First-principles data

DFT (LDA) run on SnGeGa4Se8 in R3m, on the lattice of SnGeIn4Se8 finished: calculated band gap = 0.00 eV
MGGAC run on NbTiSi4 in C2/m, -1.5% isotropic strain within the (001) plane finished: calculated band gap = 0.00 eV
HISS run on CrMn2GeS6 in R3, +1.5% [0001] uniaxial strain finished: calculated band gap = 0.00 eV
DFT (r2SCAN) run on AgFe2GaTe4 in Fmm2 (remark: not the ground state) finished: calculated band gap = 0.00 eV